* α-cristobalite SiO2(101) with 4.9 single silanols per nm², reaction O-InMe(dmp)* + H2O → O-In(OH)(dmp)* + CH4 (co-reactant's ligand exchange; following O-H* + InMe2(dmp) → O-InMe(dmp)* + CH4; the grafted In is bonded to one O of the surface; dmp = 3-dimethylaminopropyl), 1.63 nm² cell: rev-vdW-DF2//r2SCAN+rVV10 (remark: not checked against measurements) adsorption energy prior to reaction (negative values indicate binding) -0.66 eV, energy of reaction ΔEr (reactants and products both separated) -0.69 eV, overall reaction energy at the most favourable site found (isolated reactants → isolated products) -0.89 eV, reaction energy from isolated reactants to adsorbed products (before desorption) -0.86 eV, desorption energy of the gas-phase product 0.17 eV
* hydroxylated α-Al2O3(0001) (15.3 bridging OH/nm²), band of the antisymmetric C-H stretch of CH3 bonded to Si (the higher in wavenumber of 2 such; 2 modes per cell) at the reacting site after the step O-H* + O-SiMe2(NMe2)* → (O)2SiMe2* + HNMe2 (earlier: SiMe2(NMe2)2 binds at O-H and loses NMe2 as HNMe2), 1.4 nm² cell: rev-vdW-DF2 (remark: not checked against measurements; the product may have lower forms) absolute IR intensity A per cell (E-field perpendicular to the surface) 4.9 km/mol
* SiH(NMe2)3 adsorbed on fluorinated anatase TiO2(101), with 5.2 terminal F and 5.2 bridging F per nm², coverage 0.86 per nm², intact: rev-vdW-DF2//r2SCAN+rVV10 (remark: not checked against measurements; the gap nearly closes, so it's sensitive to the cell and method; at best metastable, as a reacted form is lower in r2SCAN+rVV10) adsorption energy, defined as E(adsorbate/surface) − E(surface) − E(free adsorbate) -1.01 eV
* beta-gallia (C2/m, #12), Ca on the Ga site complexed with a vacant O site, on the O site with 3 Ga neighbours at a mean 1.91 Å and the Ga site with 6 O neighbours at a mean 2.00 Å, net spin 1 μB at charge +2 and 0 μB at charge +1, in a metastable form at charge +2: DD-r2SCAN (remark: the carrier changes its orbital on the way; such barriers missed their lab check, and real ones can be far lower) classical barrier for electron capture at charge state +2 (configuration-coordinate diagram) 1.72 eV, Marcus barrier for electron capture in charge state +2 1.90 eV
* HfO2 (hafnium dioxide) (P42/nmc, #137), Ni on the Hf site: r²SCAN QTAIM charge of the Ni atom with the defect in the +6 charge state 1.64 e, QTAIM charge of the Ni atom with the defect in the +5 charge state 1.63 e, QTAIM charge of the Ni atom with the defect in the +4 charge state 1.63 e, QTAIM charge of the Ni atom with the defect in the -1 charge state 1.56 e, QTAIM charge of the Ni atom with the defect in the -2 charge state 1.33 e, QTAIM charge of the Ni atom with the defect in the -3 charge state 0.73 e
* CaF2 (calcium difluoride) (Fm-3m, #225), F self-interstitial complexed with a H interstitial, charge 0, C3v symmetry, atom: the defect's F, with 1 H, 8 F and 3 Ca as neighbours: r²SCAN on-site IFC along the stiffest principal axis (rest of the lattice fixed) 37.9 eV/Å², intermediate principal value of the onsite force-constant tensor Φii (all other atoms clamped) 6.60 eV/Å², on-site IFC (softest axis, other atoms fixed) 6.51 eV/Å²
* 4H-carborundum, Ta interstitial, 4H polytype, charge +2, spin 1/2, about Cs symmetry, nucleus: Si with 4 C at 1.84 to 2.01 Å and 1 Ta at 2.51 Å, 2.51 Å from the atom with the most spin, mean of 2 alike: PBEsol on HSE06 geometries (remark: the isotropic part lacks core polarization) isotropic hyperfine interaction with the ²⁹Si nucleus 6.39 MHz, ²⁹Si anisotropic HFCC A_aniso (A∥ = A_iso + 2A_aniso) -1.41 MHz
* gaseous Cu(N2), name: (dinitrogen)copper: binary-encounter-Bethe (BEB) theory on G0W0 levels//ωB97X-D3(BJ) (remark: not checked against measurements) total electron-impact ionization cross section Q_ion(50 eV) 7.01 Å², total electron-impact ionization cross section Q_ion(70 eV) 7.53 Å², total electron-impact ionization cross section Q_ion(100 eV) 7.62 Å², total electron-impact ionization cross section Q_ion(200 eV) 6.78 Å², total electron-impact ionization cross section Q_ion(500 eV) 4.62 Å², total electron-impact ionization cross section Q_ion(1000 eV) 3.03 Å²
* zinc cluster containing 5 atoms, supported on copper(111), unreacted with the surface: r2SCAN+rVV10 (remark: this method missed its lab check; a larger cell may hold a lower, longer shape) relative energy of the upright or heaped isomer with respect to the flat-lying isomer 0.24 eV
* tetragonal P4mm PbTiO3(001) slab between two Co-terminated CoAl(001) contacts held at the same potential, 16 cation planes thick, ending in TiO2 below and PbO above, CsCl-type CoAl strained to fit the film, abrupt single-domain model, polarized away from the top interface: PBEsol with a finer k-mesh on r2SCAN+rVV10 geometries (remark: the same calculation in HSE06 missed its lab check; sensitive to spin; carriers spilled into the film in r2SCAN+rVV10, so barriers and fields reflect a pinned band edge, not the interface) n-type Schottky barrier with polarisation pointing away from the interface 0.53 eV, Φn (P pointing toward the interface) -0.28 eV, depth of the valence-band maximum below the electrode Fermi level (P away from the interface) 1.12 eV, hole Schottky barrier height with polarization pointing toward the interface 1.93 eV
* ordered In0.25Al0.75As (P-43m, #215), Ge on the As site, an ordered alloy: DD-RSH-CAM dNN(Ge–Al) at q = +1 2.49 Å, Ge displacement from the ideal lattice site, charge state +1 0.26 Å, dNN(Ge–Al) at q = 0 2.47 Å, Ge displacement from the ideal lattice site, charge state 0 0.11 Å
* Sc,V-codoped polar orthorhombic HfO2 (Pca2₁) with 9.38% Sc and 9.38% V on the cation sites, stress-free, one quasi-random Hf26Sc3V3O64 cell, single domain, axis 1 the long one and 3 along the polarization as counted from fluorite: r²SCAN (remark: not checked against measurements; uncertain, as one strain is very soft) piezo coefficient d31 -5.4 pm/V, piezo coefficient d32 -0.6 pm/V, piezo coefficient d15 -10.7 pm/V, piezo coefficient d24 1.4 pm/V
* gaseous GeCl3(OiPr), name: trichloro(isopropoxy)germane: binary-encounter-Bethe (BEB) theory on G0W0 levels//ωB97X-D3(BJ) (remark: not checked against measurements) electron-impact ionisation rate coefficient for Maxwellian electrons at kT = 2 eV 3e-16 m³/s, electron-impact ionisation rate coefficient for Maxwellian electrons at kT = 3 eV 3.2e-15 m³/s, electron-impact ionisation rate coefficient for Maxwellian electrons at kT = 5 eV 2.6e-14 m³/s, electron-impact ionisation rate coefficient for Maxwellian electrons at kT = 10 eV 1.5e-13 m³/s
* [Hf(OH)4(H2O)2](aq) + C6H6O3 ⇌ [Hf(C6H5O3)(OH)3(H2O)](aq) + 2 H2O, ligand, in any protonation state: maltolate: DLPNO-CCSD(T)/CBS//B3LYP-D4 plus ωB97M-V/SMD solvation with no outer waters (remark: not checked against measurements, and ωB97M-V/SMD's mean absolute error on binding constants is 9.3 log units) log10 equilibrium constant (25 °C) 9.1
* gas-phase protolysis Cu(P(CH3)3)Cp + HCOOH → Cu(P(CH3)3)(HCOO) + CpH: transition-state theory with Eckart tunneling on r2SCAN-D4//ωB97X-D3(BJ) (remark: the same calculation in ωB97M-V missed its lab check on rates) log10 rate constant (cm3 molecule-1 s-1, 100 °C, high-P limit) -14.3, log10 rate constant (cm3 molecule-1 s-1, 200 °C, high-P limit) -14.2, log10 rate constant (cm3 molecule-1 s-1, 300 °C, high-P limit) -14.1, log10 rate constant (cm3 molecule-1 s-1, 400 °C, high-P limit) -14.0
* pristine β-Si3N4(0001), C atom (in C4H10AlO; bonded to H, O and 2 C) of the adsorbed product of the step AlMe2(OiPr) → AlMe(OiPr)* + Me*, coverage 0.67 per nm²: r2SCAN ΔSCF on r2SCAN+rVV10 geometries (remark: its lab check passed, but had no case like this; the surface is metastable, as it has a lower form; the product may have lower forms) EB(C 1s) (adsorbate-free surface E_vac = 0, calibrated to one experimental line) 292.52 eV